Calculated properties

A neutral N vacancy (site 2 of 5) in Ta3W5C3N5 in Pm (32-atom cell, from the pure elements) was studied in DFT (PBEsol), where its E_form equals 1.34 eV.
A neutral Ta vacancy (next to 12 Fe and 4 Ta) in Fe8MgTa3 in P3m1 (36-atom supercell, referenced to the pure elements) was studied in r2SCAN+rVV10 (remark: doubtful: it includes the strain energy of another functional's geometry), where its E_form equals 3.69 eV.
Within DFT (PBEsol), a neutral Nb vacancy (14-fold site) in AsB2Nb5 in Fmmm (32-atom supercell, referenced to the pure elements) is found to have an E_form of 3.22 eV.
A neutral N vacancy (site 3 of 5) in Ga6N5As in Cm (24-atom cell, from the pure elements) was studied in r2SCAN+SOC (remark: doubtful: it includes the strain energy of another functional's geometry), where its E_form equals 3.21 eV.
A neutral Cu antisite on the Ir site in Ba2CuIr in R3m (28-atom supercell, referenced to the pure elements) was studied in r2SCAN+rVV10 (remark: doubtful: it includes the strain energy of another functional's geometry), where its E_form equals 0.41 eV.
Within r2SCAN meta-GGA, a neutral Hf vacancy (13-fold site) in Bi4Hf5 in I4/m (27-atom cell, Bi-rich growth conditions) is found to have an E_form of 1.00 eV.
A neutral N interstitial in Pd8Ti in I4/mmm (27-atom cell, Pd-rich growth conditions) was studied in r2SCAN meta-GGA, where its E_form equals 0.73 eV.
A neutral Si interstitial in Ge3Si in I-42d (64-atom cell, Ge-rich) was studied in vdW-DF2 (remark: doubtful: it includes the strain energy of another functional's geometry), where its E_form equals 4.77 eV.
A neutral Ga antisite on the Te site in GaInSe3TeZn in P1 (35-atom supercell, referenced to the pure elements) was studied in PET-OMat-S (machine-learned potential), where its E_form equals 1.78 eV.
Within r2SCAN+SOC, a neutral Au vacancy in AuIn3Pd5 in P6_3/mcm (36-atom supercell, referenced to the pure elements) (remark: doubtful: it includes the strain energy of another functional's geometry) is found to have an E_form of 0.84 eV.
Within DFT (PBEsol), a neutral Bi vacancy (site 3 of 3) in Ba2Bi4CaPd3 in P-4m2 (30-atom supercell, referenced to the pure elements) is found to have an E_form of 1.71 eV.
Within DFT-LDA, a neutral Hf antisite on the Ta site (site 1 of 5) in C8HfTa7 in P2/m (32-atom supercell, referenced to the pure elements) (remark: doubtful: it includes the strain energy of another functional's geometry) is found to have an E_form of -1.04 eV.